DFT results

compound, symmetry, system, theory, remark, lowest plasmon energy ħω_p (highest-conductivity or averaged polarization) [eV]
SrBiI, I4/mmm, -, "r2SCAN+rVV10, for the best-conducting or the mean polarisation", -, 2.47
Ca3Al4Si4, Immm, -, "r2SCAN, for the best-conducting or the mean polarisation", -, 14.58
YScSCl2, P3m1, -, "r2SCAN+rVV10, for the best-conducting or the mean polarisation", -, 3.09
L21 Au2ZrIn, -, -, "r2SCAN, for the best-conducting or the mean polarisation", -, 12.46
RbRh2H7, Cmmm, -, "r2SCAN+rVV10, for the best-conducting or the mean polarisation", -, 2.66
Mg2HgAl, P4/mmm, -, "r2SCAN, for the best-conducting or the mean polarisation", -, 11.89
CaCd2In, P4/mmm, "wavelength: 633, thickness: 10", "PBEsol, for the best-conducting or the mean polarisation", -, 9.75
YPd2Al, Fm-3m, "wavelength: 633, thickness: 10", "PBEsol, for the best-conducting or the mean polarisation", -, 13.40
TlHfS2, P6_3/mmc, -, "r2SCAN, for the best-conducting or the mean polarisation", -, 15.68
MgBi, P4/nmm, -, "r2SCAN, for the best-conducting or the mean polarisation", -, 13.11
Ba8Pt3As, P-3m1, "wavelength: 633, thickness: 200", "PBEsol, for the best-conducting or the mean polarisation", above a zero of ε1 at 1.81 eV that is too damped to count, 8.46
Sr5Au4Te3, P-3m1, -, "r2SCAN+rVV10, for the best-conducting or the mean polarisation", -, 9.95
LiMgCd2, I4/mmm, -, "r2SCAN, for the best-conducting or the mean polarisation", -, 8.84
TlCu4Te4, C2/m, -, "r2SCAN+rVV10, for the best-conducting or the mean polarisation", -, 1.94
SrMg2Cd, Fm-3m, "wavelength: 633, thickness: 10", "PBEsol, for the best-conducting or the mean polarisation", -, 9.69
HfB12, Fm-3m, "wavelength: 633, thickness: 10", "r2SCAN, for the best-conducting or the mean polarisation", -, 2.06
Ca4Ga3Si5, P-6m2, -, "r2SCAN, for the best-conducting or the mean polarisation", above a zero of ε1 at 1.79 eV that is too damped to count, 14.12
Pt3CuAl8, Pm-3m, -, "r2SCAN, for the best-conducting or the mean polarisation", -, 2.83
BaIn2Pb2, I4/mmm, -, "r2SCAN, for the best-conducting or the mean polarisation", -, 10.05
Na7CdBC57, P1, "wavelength: 633, thickness: 10", "PBEsol, for the best-conducting or the mean polarisation", -, 2.03
SrInSn2, I4/mcm, -, "r2SCAN+rVV10, for the best-conducting or the mean polarisation", -, 12.24
Cs7AuC58, P2/m, "wavelength: 633, thickness: 10", "r2SCAN, for the best-conducting or the mean polarisation", -, 1.95
BaSn, Pm-3m, -, "r2SCAN+rVV10, for the best-conducting or the mean polarisation", -, 9.48
Sc3NiC4, Immm, -, "r2SCAN, for the best-conducting or the mean polarisation", -, 13.05
K3AuHgC16, P-6m2, -, "r2SCAN, for the best-conducting or the mean polarisation", -, 1.87
CaMgCd, Pnma, -, "r2SCAN, for the best-conducting or the mean polarisation", -, 8.93
Cu7Al, Fm-3m, -, "r2SCAN, for the best-conducting or the mean polarisation", -, 11.21
CsPt2Bi2, I4/mmm, -, "r2SCAN+rVV10, for the best-conducting or the mean polarisation", -, 1.49
Th7Ru3, P6_3mc, -, "r2SCAN, for the best-conducting or the mean polarisation", -, 13.03
Sc3RhC4, Immm, -, "r2SCAN+rVV10, for the best-conducting or the mean polarisation", -, 12.82
Li3Lu2Te4, R-3m, -, "r2SCAN+rVV10, for the best-conducting or the mean polarisation", -, 1.28
Sc4S5, I4/m, -, "r2SCAN, for the best-conducting or the mean polarisation", -, 1.75